Relaxed structures from a DFT study of a vacancy of O next to a vacancy of O in GeO2 (P42/mnm)

They can include metastable forms, forms that only their symmetry keeps from distorting, and reference structures, such as a clean host or a free molecule. Many lattices were held, and may come from another functional. Learned potentials proposed many of the starting structures, and made any amorphous part.

A supercell with the defect (48 Ge and 94 O atoms, charge +1, net moment 1 μB), relaxed in HSE06:
142
Lattice="0 8.8233 8.6103 8.8233 0 -8.6103 0 8.8233 -8.6103" pbc="T T T"
O 7.432 7.444 -14.363
O 8.012 9.634 -12.958
O 7.974 5.27 -12.917
Ge 6.675 10.972 -12.932
O 7.463 7.469 -11.478
Ge 4.412 8.823 -11.481
O 5.791 10.15 -11.498
O 7.497 11.856 -11.498
Ge 6.624 11.022 -10.058
O 5.28 12.367 -10.055
O 7.96 5.253 -10.037
Ge 6.615 6.618 -10.044
O 5.243 7.954 -10.034
O 3.569 9.684 -10.045
O 7.974 9.673 -10.044
O 7.963 14.078 -10.046
Ge 8.706 0.117 -8.594
O 7.496 3.012 -8.582
O 5.754 5.756 -8.61
O 2.989 7.516 -8.555
O 7.466 7.467 -8.608
Ge 4.422 8.845 -8.605
O 1.391 10.202 -8.599
O 5.774 10.169 -8.617
O 7.477 11.872 -8.617
Ge 4.415 13.232 -8.611
Ge 8.801 13.225 -8.606
O 7.444 16.255 -8.599
Ge 6.479 2.344 -7.188
O 5.229 3.595 -7.181
O 3.595 5.228 -7.17
O 7.956 5.25 -7.176
Ge 2.344 6.479 -7.163
Ge 6.617 6.617 -7.176
O 5.25 7.956 -7.175
O 3.58 9.699 -7.172
O 7.969 9.677 -7.178
Ge 6.615 11.031 -7.18
Ge 2.236 11.059 -7.176
O 5.27 12.376 -7.177
O 7.947 14.067 -7.172
Ge 6.587 15.411 -7.175
O 5.834 1.307 -5.796
O 7.516 2.989 -5.796
O 1.327 5.812 -5.769
O 3.012 7.496 -5.769
Ge 0.117 8.706 -5.757
O 1.379 10.214 -5.752
O 3.069 3.067 -5.741
Ge 4.424 4.399 -5.695
O 5.756 5.754 -5.741
O 7.467 7.466 -5.743
Ge 4.423 8.843 -5.742
Ge 8.819 8.827 -5.744
O 5.768 10.175 -5.741
O 3.078 11.905 -5.734
O 7.471 11.878 -5.741
Ge 4.409 13.238 -5.74
Ge 8.803 13.223 -5.742
O 5.742 14.568 -5.734
O 3.581 0.869 -4.317
Ge 2.208 2.205 -4.307
O 5.293 3.53 -4.314
O 0.863 3.571 -4.314
O 7.954 5.243 -4.317
O 3.558 5.265 -4.308
Ge 2.209 6.614 -4.287
Ge 6.618 6.615 -4.307
O 5.253 7.96 -4.314
O 3.553 9.673 -4.307
O 7.966 9.681 -4.312
Ge 2.213 11.04 -4.305
Ge 6.611 11.035 -4.308
O 0.861 12.392 -4.305
O 5.26 12.386 -4.3
O 3.544 14.103 -4.296
Ge 6.606 15.433 -4.305
O 5.254 16.786 -4.305
O 0.885 7.938 -4.249
O 3.068 3.062 -2.876
Ge 0 4.412 -2.87
Ge 4.426 4.397 -2.862
O 1.36 5.75 -2.864
O 5.761 5.755 -2.876
O 3.074 7.463 -2.864
O 7.469 7.463 -2.873
Ge 0.003 8.82 -2.86
Ge 4.412 8.823 -2.87
Ge 8.821 8.826 -2.88
O 1.354 10.184 -2.868
O 5.75 10.184 -2.877
O 3.062 11.891 -2.864
O 7.463 11.897 -2.877
Ge 0 13.235 -2.87
Ge 4.397 13.249 -2.879
O 1.327 14.614 -2.853
O 5.755 14.584 -2.864
O 3.033 16.32 -2.853
O 7.938 9.708 -1.491
Ge 6.614 11.032 -1.453
Ge 2.217 2.213 -1.436
O 0.849 3.553 -1.434
O 3.563 5.26 -1.441
Ge 2.212 6.611 -1.433
Ge 6.61 6.606 -1.436
O 0.858 7.965 -1.428
O 5.27 7.974 -1.434
O 3.571 9.687 -1.427
Ge 2.205 11.031 -1.434
O 0.869 12.404 -1.424
O 5.265 12.381 -1.432
O 3.53 14.116 -1.426
Ge 2.149 15.498 -1.419
O 0.811 16.835 -1.393
O 3.082 3.078 -0.007
Ge 0.02 4.423 0.001
O 5.745 5.742 -0.007
O 1.352 5.768 0.001
O 3.055 7.471 0.001
Ge 0.004 8.819 0.003
Ge 4.4 8.803 0.001
O 1.357 10.181 0.002
O 5.812 10.15 0.028
O 3.067 11.893 0.001
Ge 4.399 13.248 -0.045
O 1.307 14.657 0.055
O 0.876 3.58 1.432
O 3.553 5.27 1.436
Ge 2.208 6.615 1.44
O 5.243 7.947 1.432
O 0.854 7.969 1.437
O 3.574 9.69 1.434
Ge 2.206 11.03 1.435
O 0.867 12.397 1.435
Ge 0.022 4.421 2.865
O 1.346 5.774 2.876
O 3.049 7.477 2.877
Ge 4.402 8.801 2.865
O 1.357 10.18 2.868
Ge 2.199 6.624 4.317
O 0.85 7.973 4.304
O 1.36 10.177 5.737
